Simulation summary

| crystal | system | theory | remark | stable charge across the gap of Si [e] |
|---|---|---|---|---|
| O dangling bond (backed by one Si) with added H near the interface of SiO2 on Si(111) | 4.2 angstroms inside the SiO2 (amorphous) from interface 1 | hybrid DFT (HSE06) | one site in one model; shallow levels aren't counted; a lower structure may be missing | 0.00 |